Calculated properties

- rhombohedral Mo₄Ta₃ in R-3m, rhombohedral: HSE06 DOS within ~0.2 eV of E_F 0.421 states/eV per atom
- cubic CrMoV₂ in Fm-3m, cubic, uniaxially strained by +1.5% along [110], zero transverse strain: revTPSS DOS within ~0.2 eV of E_F 0.864 states/eV per atom, mean magnitude of the group velocity on the Fermi surface 4.994 10⁵ m/s
- TiV2Si2 in P4/mbm: WC DOS within ~0.2 eV of E_F 0.380 states/eV per atom
- Ti4GaSn in P-6m2, -4.5% biaxial strain in the (11-20) plane, other dimensions held: r2SCAN DOS within ~0.2 eV of E_F 0.836 states/eV per atom, strain energy 71.52 meV atom⁻¹, ⟨σ_∥⟩ (tension positive) -16.65 GPa